First-principles data

According to transition-state theory on r2SCAN+rVV10, butylphosphonic acid adsorbed on bare Cu(111) slab (supercell area 1.48 nm², p$_{gas}$ = 10 Pa) has a log10(θ) at adsorption-desorption equilibrium for the intact molecule, 250 °C, reactions ignored of -1.9.
At the transition-state theory on r2SCAN+rVV10 level, (diisopropylamino)silane adsorbed on a full inhibitor layer of (dimethylamino)trimethylsilane (bound by SiMe3(NMe2) → SiC5H14N* + ½ H2; 1.9 per nm²) on bare Ru(0001) (1.57 nm² cell) (remark: not checked against measurements; with estimated vibrations) shows a log10 of the molecular desorption rate constant in s⁻¹ at 150 °C of 12.5.